Calculations on intermetallic VIr4Co3 in I4/mmm, No. 139 with PET-OMat-S (machine-learned potential) yield an atomic volume of 12.9 Å^3/atom.
Calculations on ZnSiCl6 in R-3 with r²SCAN-L yield an E_form of -1.06 eV/atom.
With HSE06, we obtain for manganese chromium phosphide (MnCrP2) in P63/mmc, No. 194 (remark: doubtful) a lowest q = 0 optical phonon frequency ν_opt (minus sign if imaginary) of -80.97 1/cm.
With PBEsol, we obtain for zirconium titanium niobium germanide (Zr3TiNb2Ge4) in Amm2, No. 38 an atomic volume of 17.5 Å^3/atom.
With r2SCAN, we obtain for intermetallic MnRh2In in P4/mmm, No. 123 ((001)-plane biaxial strain: +2%, cell clamped out of plane) a DOS within ~0.2 eV of EF of 0.370 states/eV per atom, a Fermi velocity averaged over the Fermi surface of 4.908 10⁵ m/s, a spin polarisation near the Fermi level of 28.18 %, a maximum site-projected spin moment of 4.122 μ_B, a strain-induced change in total energy of 13.48 meV atom⁻¹ and an average in-plane normal stress (+ tensile, − compressive) of 6.764 GPa.
Calculations on magnesium zirconium lead oxide (Mg2ZrPbO6) in R3, No. 146 with TPSS yield an atomic volume of 12.0 Å^3/atom.
Calculations on intermetallic Fe2PtAu3Ir2 in Pmmm, No. 47 with optB88-vdW yield a DOS within ~0.2 eV of EF of 0.967 states/eV per atom, a spin polarisation near the Fermi level of -47.99 % and a maximum site-projected spin moment of 3.148 μ_B.
With r²SCAN+rVV10, we obtain for Mo2Re2S3Te5 in P3m1 (at 1 GPa) an atomic volume of 22.0 Å^3/atom.
With PBEsol+DMFT, we obtain for Mo2CoGe in F-43m a largest long-lived d-shell local moment in the paramagnetic state of 0.519 μ_B, a largest instantaneous d-electron local moment of 1.705 μ_B and a quasiparticle mass renormalisation of 1.595.
Calculations on intermetallic Mo6Co7 in R-3m, No. 166 (uniaxially strained by +0.8% along [0001]) with PBEsol yield a DOS within ~0.4 eV of EF of 1.194 states/eV per atom, a spin polarisation near the Fermi level of -4.99 %, a maximum site-projected spin moment of 0.964 μ_B, a strain-induced change in total energy of 1.064 meV atom⁻¹ and a stress along the uniaxial loading direction (positive for tension) of 3.593 GPa.
With LDA, we obtain for hafnium tin oxide (HfSnO4) in Pmn21, No. 31 (uniaxially strained by +3% along [001]) an atomic volume of 12.2 Å^3/atom.
Calculations on vanadium molybdenum germanide (V2MoGe) in Ama2, No. 40 (keeping the V2MoSi lattice) with PBEsol yield a DOS within ~0.2 eV of EF of 0.672 states/eV per atom.